DFT results

hybrid DFT (HSE06) predicts that the (110) facet of CuAlGeSe$_4$ in I$\bar{4}$ (a half-occupied layer of AlSe$_2$ termination above Se, from the bulk band edges) has an ionization potential of 6.76 eV. hybrid DFT (HSE06) gives the $\mathrm{H_{i}}$–$\mathrm{Hf_{In}}$ complex in bixbyite indium oxide in Ia$\bar{3}$ a binding energy (positive if they attract) (Hf_In(+1) + H_i(+1) → Hf_In–H_i(+2)) of -0.33 eV.